Calculated properties

With DD-RSH-CAM, we obtain for Cd3MgS2Te2 (Pmm2) (-1.6% biaxial strain in the (100) plane) a theoretical minimum vertical band gap of 1.822 eV.

Calculations on Ag5Mg (C2/m) with r2SCAN+SOC (remark: doubtful: it includes the strain energy of another functional's geometry) yield a ΔEf of -0.08 eV atom⁻¹.